Simulation summary

| Formula | Space group | Case | Method | Result |
|---|---|---|---|---|
| FeNi2Te4 | C2/m | +0.5% biaxial strain in the (100) plane | DFT (PBEsol) | volume per atom 19.3 Å^3/atom |
| CO2-I | - | external pressure of 1 GPa | DD-RSH-CAM | calculated band-gap energy 12.54 eV |
| AuYO2 | P63/mmc | ε_biax = +1% in the (0001) plane | DFT (PBEsol) | (0001) out-of-plane strain -0.682 % |
| Sr3AsClBr2 | P4/mmm | - | TASK | hole effective mass m_h* harmonically averaged over directions 0.515 m_e |